DFT results

- orthorhombic CaTiO₃(001)/orthorhombic ZnAs(010) heterojunction: r²SCAN+rVV10 with HSE06 band edges VBM of CaTiO₃ relative to ZnAs -3.20 eV, CBM of CaTiO₃ relative to ZnAs -0.18 eV
- chalcopyrite MgGeP₂(101)/chalcopyrite MgGeAs₂(101) heterojunction, lattice match 2: r²SCAN+rVV10 (remark: this method missed its lab check) VBM of MgGeP₂ relative to MgGeAs₂ -0.51 eV, CBM of MgGeP₂ relative to MgGeAs₂ -0.04 eV
- cubic CsPbCl₃(100)/tetragonal LaCuOS(001) heterojunction: r²SCAN+rVV10 with HSE06 band edges (remark: this method missed its lab check) VBM of CsPbCl₃ relative to LaCuOS 0.07 eV, CBM of CsPbCl₃ relative to LaCuOS -1.45 eV
- tetragonal Ga₂AsP(112) [zincblende (110)]/cubic PbSe(110) heterojunction: r²SCAN+rVV10 with HSE06 band edges (remark: this method missed its lab check) VBM of Ga₂AsP relative to PbSe -0.08 eV, CBM of Ga₂AsP relative to PbSe 1.52 eV
- tetragonal BiOI(001)/spinel ZnRh₂O₄(100) heterojunction: r²SCAN+rVV10 with HSE06 band edges (remark: this method missed its lab check) VBM of BiOI relative to ZnRh₂O₄ -1.37 eV, CBM of BiOI relative to ZnRh₂O₄ -2.40 eV
- P3121 Te(10-10) on Pnnm FeSe2(101): r²SCAN+rVV10 with HSE06 band edges VBM of Te relative to FeSe₂ 0.61 eV, CBM of Te relative to FeSe₂ -0.58 eV
- hexagonal MoS₂(0001)/rhombohedral BiAlO₃(11-20) heterojunction: r²SCAN+rVV10 with HSE06 band edges VBM of MoS₂ relative to BiAlO₃ 0.57 eV, CBM of MoS₂ relative to BiAlO₃ -1.54 eV
- P-62m SrP(10-10) on Pnma GdScO3(001): r²SCAN+rVV10 with HSE06 band edges (remark: 4f levels left out) VBM of SrP relative to GdScO₃ 3.44 eV, CBM of SrP relative to GdScO₃ -1.70 eV
- cubic GaSb(100)/chalcopyrite-type ZnSnSb₂(100) heterojunction, lattice match 3: r²SCAN+rVV10 with dielectric-dependent hybrid r²SCAN band edges (remark: not checked against measurements) VBM of GaSb relative to ZnSnSb₂ -0.07 eV, CBM of GaSb relative to ZnSnSb₂ 0.18 eV
- orthorhombic BiTaO₄(010)/orthorhombic BiNbO₄(010) heterojunction: r²SCAN+rVV10 with HSE06 band edges (remark: this method missed its lab check) VBM of BiTaO₄ relative to BiNbO₄ 0.04 eV
- orthorhombic MoO₃(100)/rhombohedral Bi₂Te₃(0001) heterojunction: r²SCAN+rVV10 with HSE06 band edges VBM of MoO₃ relative to Bi₂Te₃ -2.58 eV, CBM of MoO₃ relative to Bi₂Te₃ 0.54 eV
- P4/nmm Ba2OTe(001) on R-3m GeSb2Te4(0001): r²SCAN+rVV10 with HSE06 band edges (remark: this method missed its lab check) VBM of Ba₂OTe relative to GeSb₂Te₄ -0.44 eV, CBM of Ba₂OTe relative to GeSb₂Te₄ 1.85 eV
- P-4m2 Si3Ge(210) [diamond structure (310)] on C2/m MgMoO4(110): r²SCAN+rVV10 with HSE06 band edges (remark: this method missed its lab check) VBM of Si₃Ge relative to MgMoO₄ 4.38 eV, CBM of Si₃Ge relative to MgMoO₄ 0.09 eV
- I-42d MgSiAs2(001) on F-43m InP(100), fit 2: r²SCAN+rVV10 with HSE06 band edges (remark: not checked against measurements) VBM of MgSiAs₂ relative to InP 0.08 eV
- I-42d ZnSnAs2(100) on F-43m InAs(100), fit 3: r²SCAN+rVV10 (remark: not checked against measurements) VBM of ZnSnAs₂ relative to InAs 0.17 eV
- tetragonal Ba₂ZnN₂(001)/orthorhombic ZnSb(010) heterojunction: r²SCAN+rVV10 with HSE06 band edges VBM of Ba₂ZnN₂ relative to ZnSb 0.19 eV, CBM of Ba₂ZnN₂ relative to ZnSb 0.80 eV
- orthorhombic RuAs₂(101)/orthorhombic Zn₂SnO₄(001) [spinel (100)] heterojunction: r²SCAN+rVV10 with HSE06 band edges VBM of RuAs₂ relative to Zn₂SnO₄ 2.30 eV, CBM of RuAs₂ relative to Zn₂SnO₄ 0.43 eV
- tetragonal ZnSiAs₂(110)/cubic SiGe(110) heterojunction: r²SCAN+rVV10 with HSE06 band edges (remark: not checked against measurements) VBM of ZnSiAs₂ relative to SiGe -0.47 eV, CBM of ZnSiAs₂ relative to SiGe 0.21 eV
- orthorhombic ZnSb(010)/monoclinic BiSe₂(100) heterojunction: r²SCAN+rVV10 with HSE06 band edges VBM of ZnSb relative to BiSe₂ 0.47 eV, CBM of ZnSb relative to BiSe₂ 0.34 eV
- orthorhombic ZnAs(010)/tetragonal NiF₂(100) heterojunction: r²SCAN+rVV10 with HSE06 band edges VBM of ZnAs relative to NiF₂ 3.31 eV, CBM of ZnAs relative to NiF₂ -1.77 eV
- orthorhombic MgB₇(001)/rhombohedral Bi₂GeTe₄(0001) heterojunction: r²SCAN+rVV10 with HSE06 band edges (remark: this method missed its lab check) VBM of MgB₇ relative to Bi₂GeTe₄ -0.27 eV, CBM of MgB₇ relative to Bi₂GeTe₄ 1.77 eV
- tetragonal AuI(001)/SiO₂(001) (P4₁2₁2) heterojunction: r²SCAN+rVV10 with HSE06 band edges (remark: this method missed its lab check) VBM of AuI relative to SiO₂ 3.54 eV, CBM of AuI relative to SiO₂ -1.93 eV
- cubic CeO₂(110)/cubic Cu₃TaSe₄(110) heterojunction: r²SCAN+rVV10 with HSE06 band edges VBM of CeO₂ relative to Cu₃TaSe₄ -1.69 eV, CBM of CeO₂ relative to Cu₃TaSe₄ -0.61 eV
- tetragonal InGaP₂(001) [zincblende (100)]/cubic GaP(100) heterojunction, lattice match 2: r²SCAN+rVV10 with dielectric-dependent hybrid r²SCAN band edges (remark: not checked against measurements) VBM of InGaP₂ relative to GaP 0.13 eV